Within PBEsol, the band of the bend of SiH bonded to four Si (mixed with the bend of GeH bonded to three Si; 2 modes per cell) at the reacting site before the step H* + H* → H2(g) (at an adatom and the nearest rest atom (Si-H and Ge-H)) on otherwise clean Si(111)-2×2 with adatoms (simulation cell of 1.5 nm²) is found to have an intensity-weighted ⟨ν̃_harm⟩ of 540 cm-1.

The band of the C-F stretch of CF bonded to C and two F (one mode per cell) at the reacting site after the step OH* + CF3COOH → O2CCF3* + H2O on hydroxylated monoclinic HfO2(-111) with terminal and bridging OH densities of 2.3 and 2.3 nm⁻² respectively (simulation cell of 1.3 nm²) was studied in rev-vdW-DF2 (remark: such values missed their lab check in r2SCAN+rVV10; the product may have lower forms), where its ω_harm equals 1150 cm-1.

Within r²SCAN+rVV10, a gain peak (mostly the N-H stretch of NH bonded to two Si) in the infrared difference spectrum (after less before, reacting groups only, field normal to the surface, 20 cm-1 line width) of the step N-H* + B2H6 → N-B2H5* + H2 on β-Si3N4(0001) with NH2 and NH coverages of 6.0 and 6.0 nm⁻² (simulation cell of 1.5 nm²) (remark: such values missed their lab check in r2SCAN+rVV10; the product may have lower forms) is found to have an ω_harm of 3513 cm-1.

A gain peak (mostly the rock of CH3 bonded to N; the highest in wavenumber of 3 such) in the infrared difference spectrum (after less before, reacting groups only, field normal to the surface, 20 cm-1 line width) of the step Ti(NMe2)4 → Ti(NMe2)3* + NMe2* on p(2×2)-O on Ru(0001) at a quarter monolayer in hcp hollows (simulation cell of 1.0 nm²) was studied in r²SCAN+rVV10 (remark: such values missed their lab check in r2SCAN+rVV10; the product may have lower forms), where its ω_harm equals 1262 cm-1.

Within rev-vdW-DF2, the band of the rock of NH2 bonded to Si (mixed with the motion of the slab's own bonds; Si-N stretch of NH2 bonded to Si; 4 modes per cell) at the reacting site after the step N-H* + HfCl4 → N-HfCl3* + HCl on α-cristobalite SiO2(101) surface with 4.9 NH2/nm² (simulation cell of 1.6 nm²) (remark: such values missed their lab check in r2SCAN+rVV10; one of several forms of this termination; the product may have lower forms) is found to have an intensity-weighted ⟨ν̃_harm⟩ of 884 cm-1.

Within r²SCAN+rVV10, the band of the torsion of CH3 bonded to C (3 modes per cell) at the reacting site after the step SiH3(NiPr2) → SiH3* + NiPr2* on adsorbate-free Mo(110) (simulation cell of 1.1 nm²) (remark: such values missed their lab check in r2SCAN+rVV10; the product may have lower forms) is found to have an intensity-weighted ⟨ν̃_harm⟩ of 323 cm-1 and a harmonic frequency with H replaced by D of 258 cm-1.

Within HSE06-D3(BJ), the band of the antisymmetric Al-O stretch of O bonded to three Al and Mo (mixed with the Al-F stretch of F bonded to Al and Mo; the lower in wavenumber of 2 such; one mode per cell) at the reacting site after the step MoF6 → MoF5* + F* on clean α-Al2O3(0001) surface (simulation cell of 1.4 nm²) (remark: such values missed their lab check in r2SCAN+rVV10; the product may have lower forms; less sure, as it couples to atoms that were held) is found to have an ω_harm of 742 cm-1.

The band of the scissor of NH2 bonded to Ga and Hf (mixed with the scissor of NH2 bonded to Ga; one mode per cell) at the reacting site after the step N-H* + HfCl4 → N-HfCl3* + HCl on GaN(10-10), with one NH2 on each top Ga and one H on each top N (1.0 nm² cell) was studied in r²SCAN+rVV10 (remark: the product may have lower forms), where its ω_harm equals 1544 cm-1 and its harmonic frequency with H replaced by D equals 1133 cm-1.

The band of the Mo-O stretch of O bonded to Mo (one mode per cell) at the reacting site after the step MoO2Cl2 → MoO2Cl* + Cl* on clean p(2×2)-reconstructed Ge(100) surface with asymmetric dimers (simulation cell of 1.3 nm²) was studied in rev-vdW-DF2 (remark: the product may have lower forms), where its ω_harm equals 938 cm-1.

The band of the antisymmetric Al-N stretch of N bonded to two Al and two C (mixed with the skeletal bend at N bonded to two Al and two C; one mode per cell) at the reacting site after the step SiMe3* → SiMe2* + Me* (earlier: SiMe3(NMe2) dissociates at its bond to NMe2) on adsorbate-free Al(111) (simulation cell of 1.1 nm²) was studied in PBEsol (remark: such values missed their lab check in r2SCAN+rVV10; the product may have lower forms), where its ω_harm equals 459 cm-1.

The F(S)-N(S) complex in 2H-MoS2 (2H polytype, at the measured lattice, charge 0, C3v symmetry, local vibrational mode: the highest of 3) was studied in HSE06, where its harmonic vibrational wavenumber equals 622 cm-1.

Within r²SCAN+rVV10, a loss peak (mostly the O-H stretch of OH bonded to Ga) in the infrared difference spectrum (after less before, reacting groups only, field normal to the surface, 20 cm-1 line width) of the step O-H* + MoO2Cl2 → O-MoO2Cl* + HCl on GaAs(110), with one OH on each top Ga and one H on each top As (1.4 nm² cell) (remark: the product may have lower forms) is found to have an ω_harm of 3778 cm-1.

Within PBEsol, the band of the Ga-O stretch of OH bonded to Ga (the lower in wavenumber of 2 such; one mode per cell) at the reacting site before the step O-H* + O-ZnEt* → (O)2Zn* + C2H6 (earlier: ZnEt2 binds at O-H and loses Et as C2H6) on amorphous InGaZnO4 slab bearing 6.9 OH per square nanometer of surface (simulation cell of 1.2 nm²) (remark: such values missed their lab check in r2SCAN+rVV10; one small patch, and a learned potential made the glass) is found to have an ω_harm of 605 cm-1.

The band of the symmetric Ir-O stretch of OH bonded to two Ir (one mode per cell) at the reacting site after the step Ru(EtCp)2 → C14H17Ru* + H* (Ru(EtCp)2 dissociates at a C-H bond of an ethyl's CH3) on Ir(111)-(2×2)-O (fcc hollow, 1/4 ML) (simulation cell of 1.0 nm²) was studied in PBEsol (remark: such values missed their lab check in r2SCAN+rVV10; the product may have lower forms), where its ω_harm equals 417 cm-1.

Within HSE06 at r²SCAN's lattice, interstitial H next to interstitial N in wurtzite AlN (space group P63mc) (charge +1, C1 symmetry, local vibrational mode: the 3rd highest of 4, mainly a stretch of N-N) is found to have a harmonic vibrational wavenumber of 1332 cm-1.

Within r2SCAN, the P(Si)-V(Zr) complex in ZrSiO4 (space group I41/amd) (charge -1, C1 symmetry, further mode above the host's phonon bands: the only one, largest on an O with 1 Si and 1 Zr as neighbours) is found to have a harmonic vibrational wavenumber of 1168 cm-1.

Within rev-vdW-DF2, the band of the antisymmetric Rh-N stretch of N bonded to two C and two Rh (mixed with the skeletal bend at N bonded to two C and two Rh; one mode per cell) at the reacting site after the step SiMe3(NMe2) → SiMe3* + NMe2* on adsorbate-free Rh(111) (simulation cell of 1.0 nm²) (remark: such values missed their lab check in r2SCAN+rVV10; the product may have lower forms) is found to have an ω_harm of 409 cm-1.

The N(O)-S(O) complex in ZnO (charge +2, C1 symmetry, local vibrational mode: the highest of 4, shared by the defect's S and N) was studied in HSE06 at r²SCAN's lattice (remark: its lab check passed, but had no case like this), where its harmonic vibrational wavenumber equals 816 cm-1.